First-principles data

ordered TiW₀.₅Mo₀.₅C₂ (space group #12) was studied in GGA-PBEsol, where its lowest q = 0 optical phonon frequency ν_opt (minus sign if imaginary) equals 133.9 cm-1.
intermetallic CoPd₂Al₃(110) surface (space group #123) (film thickness 8.2 Å) was studied in r²SCAN, where its magnetic moment equals 0.10 μB/atom.
The (0001) facet of Pd₃AuBi₂Sb₆ (palladium gold bismuth antimonide) (space group #148) (film thickness 7.4 Å) was studied in r²SCAN, where its surface energy equals 0.80 J/m^2.
Within GGA-PBEsol, Ti5Zn4Al (space group P4/mmm) (remark: without LO-TO splitting) is found to have a top zone-centre optical mode of 319 cm-1.
A manganese dopant on a vanadium site (Mn_V) (site 1 of 3) in intermetallic V₃Cr₄ (space group #160) (1 in every 12 substituted) was studied in r2SCAN+rVV10, where its near-Fermi-level density of states (DOS, window half-width ≈ 0.4 eV) equals 0.705 states/eV per atom.
RbScGeCl₆ (space group #149) was studied in r²SCAN, where its cell volume per atom equals 31.4 Å^3/atom.
Within r2SCAN+SOC, the (010) facet of La₃Pt₃P₂ (lanthanum platinum phosphide) (space group #63) (film thickness 11.0 Å) (remark: doubtful: it includes the strain energy of another functional's geometry) is found to have a surface energy of 0.99 J/m^2.
Within HSE06, the (010) surface of La6NSe3S2 (space group C2/m) (12.3 Å film) is found to have a calculated VBM–CBM gap of 0.00 eV.